First-principles data

| crystal | symmetry | system | theory | remark | result |
|---|---|---|---|---|---|
| beta-silicon nitride | - | As_Si defect, charge -2, spin 1/2, about C1 symmetry, nucleus: As with 2 N at 1.88 to 1.91 Å, part of the defect and with the most spin | r2SCAN on HSE06 geometries | this charge is never the stable one; the sign means little, as η is near 1 | quadrupole coupling constant e²qQ/h of ⁷⁵As 175 MHz |
| diamond (carbon) | - | As_C defect, charge 0, spin 1/2, about C3v symmetry, nucleus: As with 4 C at 1.77 to 1.79 Å, part of the defect and with the most spin | HSE | the cell is far too small for this state | quadrupole coupling constant e²qQ/h of ⁷⁵As -26.2 MHz; η 0.00; ∫(ρ↑ − ρ↓) dV over the atom's Voronoi cell 0.082 electrons; s-orbital spin population in the atom's PAW sphere 0.001 electrons; PAW-sphere p spin population of the atom 0.037 electrons; d-orbital spin population in the atom's PAW sphere 0.023 electrons |
| zinc-blende gallium(III) arsenide | F4̄3m | Hᵢ defect, charge 0, spin 1/2, about C3v symmetry, nucleus: As with 4 Ga at 2.43 to 2.46 Å, 3.63 Å from the atom with the most spin, mean of 3 alike | HSE | this charge is never the stable one | quadrupole coupling constant e²qQ/h of ⁷⁵As -13.3 MHz; η 0.11; ∫(ρ↑ − ρ↓) dV over the atom's Voronoi cell 0.013 electrons; s-orbital spin population in the atom's PAW sphere 0.002 electrons; d-orbital spin population in the atom's PAW sphere 0.001 electrons |
| alpha-aluminum oxide | - | As_Al defect, charge +1, spin 1/2, about C3 symmetry, nucleus: As with 6 O at 1.93 to 2.00 Å, part of the defect and with the most spin | DD-PBE0 on HSE06 geometries | this charge is never the stable one | quadrupole coupling constant e²qQ/h of ⁷⁵As 8.84 MHz; ∫(ρ↑ − ρ↓) dV over the atom's Voronoi cell 0.281 electrons |
| monoclinic hafnia | - | As_Hf defect, charge -2, spin 1/2, about C1 symmetry, nucleus: As with 2 O at 1.85 to 1.86 Å, part of the defect and with the most spin | DD-PBE0 on HSE06 geometries | this charge is never the stable one | quadrupole coupling constant e²qQ/h of ⁷⁵As -271 MHz; ∫(ρ↑ − ρ↓) dV over the atom's Voronoi cell 0.612 electrons |
| α-quartz silicon dioxide | P3₂21 | (N_O + As_Si) complex, charge +1, spin 1/2, about C1 symmetry, nucleus: As with 3 O at 1.68 Å and 1 N at 1.76 Å, part of the defect, 1.76 Å from the atom with the most spin | PBEsol on HSE06 geometries | - | quadrupole coupling constant e²qQ/h of ⁷⁵As -47.8 MHz; ∫(ρ↑ − ρ↓) dV over the atom's Voronoi cell 0.003 electrons |
| diamond cubic Si | Fd-3m | As on Si's site next to interstitial F, charge +1, spin 1/2, about Cs symmetry, nucleus: As with 4 Si at 2.39 to 2.42 Å, part of the defect, 2.4 Å from the atom with the most spin | r2SCAN on HSE06 geometries | this charge is never the stable one; probably depends on the cell's size | quadrupole coupling constant e²qQ/h of ⁷⁵As -33.6 MHz; ∫(ρ↑ − ρ↓) dV over the atom's Voronoi cell 0.044 electrons |
| 4H-silicon carbide | - | (V_Si + As_Si) complex, 4H polytype, charge -1, spin 1, on the quasi-cubic site of Si and the quasi-cubic site of Si, about C1 symmetry, nucleus: As with 4 C at 1.82 to 1.95 Å, part of the defect, 4.88 Å from the atom with the most spin | PBEsol on HSE06 geometries | - | quadrupole coupling constant e²qQ/h of ⁷⁵As -74.4 MHz; ∫(ρ↑ − ρ↓) dV over the atom's Voronoi cell 0.003 electrons |
| monoclinic gallium(III) oxide | - | As_O defect, charge 0, spin 1/2, on the O site with 3 Ga at a mean 1.91 Å, about Cs symmetry, nucleus: As with 3 Ga at 2.26 to 2.34 Å, part of the defect and with the most spin | HSE | this charge is never the stable one | quadrupole coupling constant e²qQ/h of ⁷⁵As 259 MHz; η 0.08; ∫(ρ↑ − ρ↓) dV over the atom's Voronoi cell 0.604 electrons; s-orbital spin population in the atom's PAW sphere 0.018 electrons; PAW-sphere p spin population of the atom 0.339 electrons |
| w-aluminum nitride | - | As_Al defect, charge +1, spin 1/2, about Cs symmetry, nucleus: As with 4 N at 1.92 to 2.04 Å, part of the defect, 2.04 Å from the atom with the most spin | PBEsol on HSE06 geometries | this charge is never the stable one; the sign means little, as η is near 1 | quadrupole coupling constant e²qQ/h of ⁷⁵As -6.08 MHz |
| monoclinic zirconium dioxide | P2₁/c | As_O defect, charge +2, spin 1/2, on the O site with 3 Zr at a mean 2.09 Å, about C1 symmetry, nucleus: As with 1 O at 1.90 Å and 3 Zr at 2.58 to 2.86 Å, part of the defect and with the most spin | r2SCAN on HSE06 geometries | this charge is never the stable one | quadrupole coupling constant e²qQ/h of ⁷⁵As -352 MHz; ∫(ρ↑ − ρ↓) dV over the atom's Voronoi cell 0.498 electrons |